Computed values

Li2 Mo1 Te3 (No. 2) by DFT (r2SCAN) -> atomic volume 27.6 Å3/atom